DFT results

compound & space group & case & theory & remark & result \\
\hline
PtBiSe & P213 & W substituting for Bi, 1 in 8 & r2SCAN+SOC & - & density of states within about 0.4 eV of the Fermi energy 0.438 states/eV per atom \\
ordered Zr$_{0.25}$Ti$_{0.75}$Pd$_{3}$ & #123 & neutral point defect V$_\text{Pd}$ (site 4 of 5), simulation box of 32 atoms & r2SCAN+SOC & doubtful: the average over energy may be far from the value at the Fermi level itself, and can even change the other way & density of states within about 0.4 eV of the Fermi energy 0.768 states/eV per atom \\
Al$_{2}$YCaSi$_{2}$ & #12 & - & HSE06 & - & density of states within about 0.4 eV of the Fermi energy 0.319 states/eV per atom \\
CaMgSn6 & P4/mmm & - & r2SCAN & - & density of states within about 0.4 eV of the Fermi energy 0.426 states/eV per atom \\
Ir3Si & I4/mcm & Ta substituting for Ir (13-fold site), 1 in 24 & vdW-DF-cx & - & density of states within about 0.4 eV of the Fermi energy 0.554 states/eV per atom \\
Pt4Zn2SiGe & Pm & - & HLE17 & - & density of states within about 0.4 eV of the Fermi energy 0.326 states/eV per atom \\
TiIr & P4/mmm & - & r2SCAN & - & density of states within about 0.4 eV of the Fermi energy 0.858 states/eV per atom \\
AlFeSr$_{2}$O$_{6}$ & #123 & neutral point defect V$_\text{Al}$, simulation box of 40 atoms & PBEsol & - & density of states within about 0.4 eV of the Fermi energy 0.492 states/eV per atom; near-E$_{F}$ spin polarization 21.43 %; largest single-site spin moment (m$_{max}$) 2.321 Bohr magnetons \\
ScNi2Cu4 & I4/mmm & - & r2SCAN+SOC & - & density of states within about 0.4 eV of the Fermi energy 0.641 states/eV per atom \\
La$_{4}$SbSe$_{2}$S & #74 & - & optPBE-vdW & - & density of states within about 0.4 eV of the Fermi energy 0.585 states/eV per atom \\
Mn$_{3}$LiS$_{4}$F$_{2}$ & #164 & point defect Cl$_\text{S}$ (3-fold site), 1 of 12 replaced & HSE06 & - & density of states within about 0.4 eV of the Fermi energy 0.200 states/eV per atom; near-E$_{F}$ spin polarization 100 %; total spin moment per cell 37 Bohr magnetons; largest single-site spin moment (m$_{max}$) 4.314 Bohr magnetons \\
Cu$_{2}$Pd$_{7}$ & #162 & point defect Zn$_\text{Cu}$, Zn doping level: 16.7% & AM05 & - & density of states within about 0.4 eV of the Fermi energy 1.198 states/eV per atom \\
1T-TaS2 & P-3m1 & Sn substituting for Ta, 1 in 18 & HISS & doubtful: the cells may differ in a second way, such as a distortion that only some of them made, so their differences needn't come from the stated change & density of states within about 0.4 eV of the Fermi energy 0.324 states/eV per atom \\
AgTaHf & #129 & - & HSE06 & - & density of states within about 0.4 eV of the Fermi energy 0.657 states/eV per atom \\
RuNb$_{4}$ & #12 & - & PBEsol & - & density of states within about 0.4 eV of the Fermi energy 0.667 states/eV per atom \\
SnAuNiSb & #156 & - & PBEsol & - & density of states within about 0.4 eV of the Fermi energy 0.447 states/eV per atom \\
Ta5Ti2C7 & R-3m & - & HSE06 & - & density of states within about 0.4 eV of the Fermi energy 0.234 states/eV per atom \\
HfMoNb & P4/nmm & - & r2SCAN & - & density of states within about 0.4 eV of the Fermi energy 1.135 states/eV per atom \\
Ta2Fe3Ni & R-3m & - & PBEsol & - & density of states within about 0.4 eV of the Fermi energy 1.065 states/eV per atom; near-E$_{F}$ spin polarization 6.75 %; largest single-site spin moment (m$_{max}$) 1.210 Bohr magnetons \\
SnCu$_{3}$ & #194 & point defect Be$_\text{Sn}$, 1 of 6 replaced & r2SCAN & - & density of states within about 0.4 eV of the Fermi energy 0.279 states/eV per atom \\
Ta2Sn3Se10 & P-3m1 & neutral Ta-on-Sn antisite (site 2 of 2), 45-atom cell & HSE03 & - & density of states within about 0.4 eV of the Fermi energy 0.275 states/eV per atom \\
ordered RuGe$_{0.125}$Si$_{0.875}$ & #123 & neutral point defect Ge$_\text{Si}$ (site 1 of 5), simulation box of 32 atoms & HSE06 & - & density of states within about 0.4 eV of the Fermi energy 0.124 states/eV per atom \\
NbW2MoS8 & Imm2 & neutral S vacancy (site 3 of 4), 24-atom cell & HISS & - & density of states within about 0.4 eV of the Fermi energy 0.201 states/eV per atom \\
Al$_{5}$IrTi & #123 & neutral point defect V$_\text{Al}$ (12-fold site), simulation box of 28 atoms & BLYP & - & density of states within about 0.4 eV of the Fermi energy 0.410 states/eV per atom \\
Ga$_{3}$Pt$_{12}$Mg & #123 & - & PBEsol & - & density of states within about 0.4 eV of the Fermi energy 0.617 states/eV per atom \\
Pt$_{2}$B & #194 & point defect Hf$_\text{Pt}$, 1 of 16 replaced & HSE06 & - & density of states within about 0.4 eV of the Fermi energy 0.285 states/eV per atom \\
Cr$_{3}$B$_{2}$ & #127 & - & WC & - & density of states within about 0.4 eV of the Fermi energy 0.797 states/eV per atom \\
Ga$_{4}$Co$_{3}$ & #166 & - & LDA & - & density of states within about 0.4 eV of the Fermi energy 0.711 states/eV per atom \\
Ba5Ga2Al3Sn & P-6m2 & Cd substituting for Ga, 25% Cd & optB88-vdW & - & density of states within about 0.4 eV of the Fermi energy 0.456 states/eV per atom \\
ZrY$_{5}$Sb$_{6}$ & #12 & neutral point defect Zr$_\text{Y}$ (site 2 of 3), simulation box of 36 atoms & PBEsol & - & density of states within about 0.4 eV of the Fermi energy 0.329 states/eV per atom \\
TiW$_{2}$Si$_{2}$C$_{5}$ & #160 & neutral point defect Ti$_\text{W}$ (site 2 of 2), simulation box of 40 atoms & r2SCAN & - & density of states within about 0.4 eV of the Fermi energy 0.342 states/eV per atom \\
Ru7Ge2Si5 & P4/mmm & - & LDA & - & density of states within about 0.4 eV of the Fermi energy 0.187 states/eV per atom \\